Relaxed structures from a DFT study of the gas-phase ligand exchange WO2Cl2 + BBr3 → WO2BrCl + BBr2Cl

They can include metastable forms and fragments. Learned potentials proposed many of the starting structures.

A free molecule (1 Br, 1 Cl, 2 O and 1 W atoms, singlet), relaxed in ωB97X-D3(BJ):
5
pbc="F F F"
W 0.102 -0.051 -0.018
Br -0.788 1.591 1.482
Cl -1.431 -0.827 -1.475
O 1.393 0.625 -0.869
O 0.723 -1.337 0.88

An intermediate (1 B, 3 Br, 2 Cl, 2 O and 1 W atoms, singlet), relaxed in ωB97X-D3(BJ):
9
pbc="F F F"
W -0.79 0.105 0.778
Cl 0.38 -1.61 1.755
Cl -0.349 1.382 2.597
O -0.27 -0.682 -0.92
O -2.345 -0.43 1.007
Br -1.254 2.142 -0.49
B 0.954 -0.447 -1.397
Br 1.592 -1.154 -3.029
Br 2.08 0.694 -0.3

An intermediate (1 B, 3 Br, 2 Cl, 2 O and 1 W atoms, singlet), relaxed in ωB97X-D3(BJ):
9
pbc="F F F"
W 0.525 1.168 0.829
Cl -1.079 2.632 1.504
Cl -1.531 0.034 -0.226
O 1.812 2.213 0.503
O 0.96 0.304 2.203
Br -0.436 -2.918 0.127
B -0.531 -1.375 -1.038
Br 1.36 -0.391 -1.033
Br -1.081 -1.668 -2.869
